When Cd substituting for Ga in GaAg₃Au₃ (space group P6₃/m, No. 176) (1 in every 4 substituted) is calculated with BEEF-vdW, the energy of substitution is -0.2 eV.